DFT results

| formula | space group | case | theory | remark | result | measured |
|---|---|---|---|---|---|---|
| hcp Ag | P63/mmc | +2.4% biaxial strain in the (10-10) plane, other dimensions held | PBEsol | - | D(E) averaged from about 0.2 eV below to about 0.2 eV above E_F 0.292 states/eV per atom; mean Fermi speed 13.09 10⁵ m/s; E_strain 14.55 meV/atom; mean in-plane stress σ_∥ (positive = tensile) 5.420 GPa | - |
| Ti2LaKO6 | Pmm2 | - | LDA | - | V/N 11 Å³/atom | - |
| Cd2CaSrO4 | P4/mmm | - | MS2 | - | D(E) averaged from about 0.2 eV below to about 0.2 eV above E_F 0.090 states/eV per atom | - |
| Sn3Au | Pm-3m | - | PBE | - | mean Fermi speed 8.663 10⁵ m/s; G_H 5.05 GPa; Young's modulus E in the Hill approximation 14.72 GPa; elastic tensor component C11 60.61 GPa; elastic tensor component C12 58.82 GPa; elastic tensor component C44 12.86 GPa | - |
| NiPtCo6 | P-6m2 | uniaxial strain ∥ [0001]: +1.6%, transverse dimensions constant | PBEsol | - | calculated band gap E_g 0.0 eV | - |
| ZrSSe | R3m | - | PBE | doubtful: it includes the strain energy of another functional's geometry | formation energy -1.3 eV/atom | - |
| ScMn2BiO6 | R3 | -2.4% (0001) biaxial strain | LDA+U | - | V/N 11 Å³/atom | - |
| Y2Sc3N5 | R-3m | - | PET-OMat-S (machine-learned potential) | - | formation energy -1.8 eV/atom | - |
| SnNbSr2O6 | P4/mmm | - | LDA | - | formation energy -2.9 eV/atom | - |
| InGa2AlSb4 | R3m | - | PET-MAD-S 1.6 (machine-learned potential) | - | B_0 47 GPa | - |
| InKTe2 | I4/mcm | - | LDA | - | calculated band gap E_g 0.8 eV | - |
| RbCsTeI6 | F-43m | uniaxially strained by +1.5% along [001] | LDA | - | V/N 41 Å³/atom | - |
| BiRbCs2H6 | Fm-3m | - | PET-MAD-S 1.6 (machine-learned potential) | - | min. optical phonon freq. at Γ (imag. as negative) -79.18 1/cm | - |
| Hf2Mo3N5 | R-3m | - | RPBE | - | D(E) averaged from about 0.2 eV below to about 0.2 eV above E_F 0.551 states/eV per atom | - |
| SnInTa2S4 | P-6m2 | uniaxially strained by -1.5% along [0001] | PET-OMat-S (machine-learned potential) | - | E_strain 1.763 meV/atom; uniaxial stress (tension positive) -1.769 GPa | - |
| Zn3CdMg2Te6 | P3m1 | - | HSE06@PBE | - | calculated minimum direct band gap 1.887 eV | - |
| ordered GaP0.5Sb0.5 | Pmm2 | - | WC | - | calculated minimum direct band gap 0.167 eV | - |
| In3GaSe4 | - | sheet, +2.4% uniaxial strain in its plane, at right angles to a shortest lattice vector | PBE | - | E_strain 2.717 meV/atom; uniaxial stress (tension positive) 1.169 N/m | - |
| B20 MnSi | P213 | - | LDA | doubtful: it includes the strain energy of another functional's geometry | formation energy -0.5 eV/atom | formation enthalpy -60 kJ/mol |
| Hg5Se4Te | I-4m2 | -2% uniaxial strain along [001] | r²SCAN | - | E_strain 0.751 meV/atom; uniaxial stress (tension positive) -0.368 GPa | - |
| SnZrS4 | - | nanosheet | LDA | - | calculated band gap E_g 0.2 eV | - |
| WS2 | - | nanosheet, +0.8% in-plane uniaxial strain perpendicular to the shortest lattice vector | PBE | - | E_vac − E_CBM 3.9 eV | - |
| Pd | Fm-3m | - | GFN1-xTB (tight binding) | - | G_H 8.47 GPa; Young's modulus E in the Hill approximation 24.94 GPa; elastic tensor component C11 151.0 GPa; elastic tensor component C12 148.5 GPa; elastic tensor component C44 22.56 GPa; Hill-averaged Poisson ratio 0.472 | shear modulus 44.1 GPa (polycrystal, 293 K), Young's modulus 124 GPa (298 K), C11 227 GPa (single crystal), C12 177.1 GPa (single crystal, 293 K, ultrasonic), C44 71.73 GPa (cubic, single crystal, 300 K), Poisson's ratio 0.39 (fcc) |
| CdSn3S4 | R-3m | +3% uniaxial strain along [0001] | AM05 | doubtful: the gap is so narrow that the bands may be crossed or inverted | calculated band gap E_g 0.0 eV | - |
| Mo2W2Ta | Cm | - | MS2 | doubtful: it includes the strain energy of another functional's geometry | formation energy -0.1 eV/atom | - |
| SnZrWS6 | P3m1 | - | rev-vdW-DF2 | - | calculated band gap E_g 0.0 eV | - |
| ordered Mg0.75Zn0.25O | Cmmm | - | LDA | doubtful: it includes the strain energy of another functional's geometry | formation energy -2.7 eV/atom | - |
| NaCl-type TlBr | - | - | PBE+SOC | - | B_0 16 GPa | TlBr (Pm-3m): bulk modulus 22.4 GPa (adiabatic) |
| SiSn | F-43m | - | PBEsol | - | formation energy 0.1 eV/atom | - |
| MnFeNi2 | I-4m2 | - | RPBE | - | total magnetic moment per atom 1.8 μB per atom | - |
| ZrMo2SnS8 | P2 | - | rev-vdW-DF2 | - | formation energy -0.8 eV/atom | - |
| NbTaK2O6 | P4mm | uniaxially strained by +0.75% along [100] | PBE | - | V/N 13 Å³/atom | - |